We ran DFT (r2SCAN) on AcRhSi3 [I4mm] and found that its V/N is 19 Å^3/atom.